First-principles data

DFT-LDA gives Pb7S2Se3Te2 [R3m, no. 160] (remark: doubtful: it includes the strain energy of another functional's geometry) a formation energy of -0.23 eV per atom.